- bare Si(001) slab with the (2×1) reconstruction, band of the antisymmetric deformation of GeH3 bonded to Ge (2 modes per cell) at the reacting site after the step GeH4(g) → GeH3* + H* (at neighbouring atoms of two dimers in one row (bare Si and bare Ge)), cell covering 2.4 square nanometres: DFT (PBEsol) (remark: the product may have lower forms) harmonic freq. (intensity-weighted avg.) 841 cm^-1
- SiO2 (amorphous, surface OH: 4.1 nm⁻²), band of the rock of CH3 bonded to Si (mixed with the antisymmetric Si-C stretch of CH3 bonded to Si; the 2nd highest in wavenumber of 3 such; 2 modes per cell) at the reacting site after the step O-H* + SiMe3(OEt) → O-SiMe3* + EtOH, cell covering 1.5 square nanometres: r2SCAN+rVV10 (remark: such values missed their lab check in r2SCAN+rVV10; one small patch, and a learned potential made the glass; the product may have lower forms) harmonic freq. (intensity-weighted avg.) 769 cm^-1, vibrational wavenumber in the harmonic approximation with hydrogen exchanged for deuterium 626 cm^-1